Calculated properties

compound, case, functional, remark, shortest bond length O-Hf [Å], longest bond length O-Hf [Å], bond length O-S (to the adsorbate) [Å]
a-HfO₂ with OH coverage of 6.7 nm⁻², "surface O atom (bonded to 3 Hf, and to S of the adsorbate; 2.5 Å below the adsorbate-free surface's top heavy atom) beside intact adsorbed SO2, coverage 0.84 per nm²", r2SCAN+rVV10, "one small patch, and a learned potential made the glass", 2.31, 2.48, 1.68